r²SCAN+rVV10 predicts that CsAgPuCl6 (P-31c) has an ab-plane effective electron mass of 40 m_0.

r²SCAN+rVV10 gives C4H8CdO6 (P21/c) an electron effective mass at 3° from c* of 0.73 m_0, an effective mass mn* for electrons 3° away from the a axis of 0.97 m_0 and an effective electron mass in the b direction of 1.3 m_0.

r2SCAN gives PbB2O3F2 (P31m) an ab-plane effective electron mass of 1.2 m_0 and a c-axis electron effective mass of 0.93 m_0.

r²SCAN+rVV10 gives ordered TlI0.6Br0.4 (C2/m) an electron effective mass along an axis tilted 15 degrees from [10−1] of 0.35 m_0 and a conduction-band effective mass normal to that direction of 0.32 m_0.

r²SCAN+U predicts that Co6OF11 (Amm2) has an electron effective mass along the a axis of 5.3 m_0.

r2SCAN gives Zn2Na3SbO6 (C2/m) an electron effective mass along the a axis of 0.33 m_0, an effective electron mass in the b direction of 0.33 m_0 and an effective electron mass along c* of 0.40 m_0.

r²SCAN+rVV10 predicts that In2SmKBr6 (R3) has an ab-plane effective electron mass of 1.8 m_0 and a c-axis electron effective mass of 1.4 m_0.

r2SCAN gives PuMgCsF6 (Imma) an effective electron mass in the b direction of 25 m_0.

r2SCAN predicts that clinosafflorite (cobalt diarsenide) has a c-axis electron effective mass of 0.57 m_0, a me* (⊥ bc) of 0.90 m_0 and an effective electron mass in the b direction of 2.0 m_0.

r²SCAN+U predicts that PaCrCoO6 (P-1) has an electron effective mass at 26° from the normal to the ac plane of 9.9 m_0, an electron effective mass along an axis tilted 4 degrees from [011] of 16 m_0 and an effective electron mass at 23° to the a* axis of 36 m_0.

r²SCAN+U predicts that Mn4Ni2Zn3O12 (C2/c) has an effective electron mass in the b direction of 0.49 m_0, an effective mass mn* for electrons 17° away from the a axis of 0.60 m_0 and an electron effective mass at 17° from c* of 0.73 m_0.

r²SCAN+rVV10 predicts that NbCa2Na3Se6 (C2/m) has an effective mass mn* for electrons 2° away from the a axis of 0.96 m_0, an effective electron mass in the b direction of 1.0 m_0 and an electron effective mass at 2° from c* of 1.6 m_0.

r²SCAN+rVV10 predicts that Rb3CeP2Se8 (P21/c) has an electron effective mass along an axis tilted 2 degrees from [101] of 2.8 m_0 and an electron effective mass along an axis tilted 4 degrees from [10−1] of 20 m_0.

r2SCAN predicts that Sr4GeN4 (C2/c) has an electron effective mass me* at 3° from c of 0.29 m_0, an effective electron mass in the b direction of 0.31 m_0 and an effective electron mass at 3° to the a* axis of 0.35 m_0.

r2SCAN predicts that ordered Rb0.5K0.5TlO (Cm) has an electron effective mass along an axis tilted 3 degrees from [10−1] of 0.35 m_0, an effective electron mass in the b direction of 0.50 m_0 and an electron effective mass at 25° from c* of 0.51 m_0.

r²SCAN+rVV10 gives Cs4Ag2AsP (Amm2) a c-axis electron effective mass of 0.36 m_0, an electron effective mass along the a axis of 0.38 m_0 and an effective electron mass in the b direction of 0.54 m_0.

r2SCAN predicts that BiCs3Sb2O6 (P-3m1) has an ab-plane effective electron mass of 0.37 m_0 and a c-axis electron effective mass of 0.58 m_0.

r²SCAN+U+rVV10 gives α-VO(HPO4)·2H2O an effective electron mass in the b direction of 1.3 m_0.

r²SCAN+rVV10 predicts that K2SeCl8 (C2/m) has an effective electron mass at 12° to the a* axis of 0.25 m_0, an effective electron mass in the b direction of 16 m_0 and an electron effective mass me* at 12° from c of 19 m_0.

r²SCAN+rVV10 predicts that U2CeCs2Se6 (C2/m) has an effective electron mass in the b direction of 0.81 m_0, an electron effective mass along the a axis of 1.8 m_0 and an effective electron mass along c* of 35 m_0.

r²SCAN+rVV10 predicts that SnScRbBr6 (P312) has an ab-plane effective electron mass of 37 m_0 and a c-axis electron effective mass of 30 m_0.

r²SCAN+U predicts that NaCo2FeF8 (Cmmm) has an effective electron mass in the b direction of 34 m_0 and an electron effective mass along the a axis of 48 m_0.

r²SCAN+U gives MnZnCa3O6 (R-3c) an ab-plane effective electron mass of 4.9 m_0 and a c-axis electron effective mass of 5.5 m_0.

r²SCAN+rVV10 predicts that C11H9Cl2NO2 (P-1) has an electron effective mass along an axis tilted 23 degrees from [110] of 2.5 m_0, an electron effective mass along an axis tilted 10 degrees from [111] of 4.0 m_0 and an electron effective mass along an axis tilted 16 degrees from [1−10] of 13 m_0.